amorphous InGaZnO4, O atom (bonded to 1 In and 3 Ga; 2.39 Å from the defect) at interstitial H (charge -1; as H on metal; nearest metals Ga at 1.6 Å, Ga at 2.6 Å, In at 2.7 Å, Zn at 2.9 Å and Ga at 3.0 Å); r2SCAN (remark: not checked against measurements; a learned potential made the glass; usually not the lowest form at this charge; without the cell's charged background, about 0.2 eV higher per unit of positive charge; with the core hole its sign may differ); initial-state ΔBE(O 1s) vs. the O mean in the defect-free film: -0.13 eV; initial-state oxygen 1s core-electron binding energy minus that of the same atom without the defect: -0.58 eV